- NaH3NBr [P21]: DFT-LDA calculated band gap 3.83 eV
- Cr4Mg [I4/m]: GGA-PBEsol cell volume per atom 12.3 Å³ per atom
- ordered Sr₀.₅Ca₁.₅IrAgN [Fmmm]: HSE12s calculated band gap 0.00 eV
- CoPt₆Rh₂Sc₃ [C2/m], -1.2% biaxial strain in the (001) plane: PET-OMat-S (machine-learned potential) cell volume per atom 15.3 Å³ per atom